First-principles data

- K2InAsCl6 (R3, rhombohedral): r2SCAN+rVV10 electron mass m* in the basal (ab) plane 0.65 m_0, effective mass of electrons along the crystallographic c axis 0.67 m_0